Calculated properties

W at the Al site in the (111)-oriented Al3Sc/TiN coincidence-lattice interface with N-terminated TiN, preferred site, area per solute 0.87 nm², surface cell ratio 1:4, relative rotation 0°, residual TiN strain -3.4% / -3.4% by r²SCAN (remark: an idealized interface, with no sites tried inside the TiN; a lower, rearranged form isn't counted) → shortest W-Al distance from the solute 2.76 angstrom, shortest W-Sc distance from the solute 2.82 angstrom, Bader charge of solute W -2.12 e, Voronoi volume of the W solute 16.2 Å3